Computed values

Q: What does LDA give for orthorhombic Cu2ZnI2Cl2 in Cmm2, No. 35?
A: The static k value is 7.0.

Q: What does r2SCAN+D3(BJ)-ATM give for tetragonal Zn2GeSiN4 in I-4, No. 82?
A: The static k value is 9.5.

Task: estimate the r2SCAN+D3(BJ)-ATM result for Ba4N2HCl in R-3m (on the lattice of Sr4N2HCl) (remark: doubtful).
Answer: static k value 42.6

Q: What does PBEsol give for monoclinic InGaSSe2 in Cc, No. 9?
A: The static k value is 8.7.

Q: What does PBEsol give for triclinic MgGa2Te3Se in P1, No. 1?
A: The static k value is 11.6.

Q: What does PBEsol give for orthorhombic Al6P5As in C222, No. 21?
A: The static k value is 10.7.

Q: What does r2SCAN give for rhombohedral Li2LuO6I in R-3, No. 148 (pressurized to 8 GPa)?
A: The static k value is 12.3.

Task: estimate the PBEsol result for monoclinic InAlSTe in Pm, No. 6 (+1% (001) biaxial strain).
Answer: static k value 20.0

Q: What does PBEsol give for zinc blende beryllium selenide in F-43m, No. 216?
A: The static k value is 7.7.

Q: What does PBEsol give for trigonal Li2CaSe2 in P-3m1, No. 164?
A: The static k value is 9.7.

Q: What does PBEsol give for tetragonal GaAl4P2As3 in I-4m2, No. 119 (uniaxially strained by -1.5% along [110])?
A: The static k value is 11.6.

Task: estimate the r2SCAN+D4 result for tetragonal cadmium gallate in P-42m, No. 111.
Answer: static k value 7.5

Q: What does PBEsol give for Ba5SSe4 in Immm (+2.4% uniaxial strain along [010])?
A: The static k value is 15.6.

Task: estimate the PBEsol result for triclinic Sr4HfGe3O12 in P-1, No. 2 (constrained to the Ca4HfGe3O12 lattice).
Answer: static k value 19.0

Q: What does PBEsol give for tetragonal Zn5SeTe4 in I-4m2, No. 119 (remark: doubtful)?
A: The static k value is 11.5.

Q: What does r2SCAN+D3(BJ) give for trigonal GaAl3P3As in P3m1, No. 156?
A: The static k value is 10.1.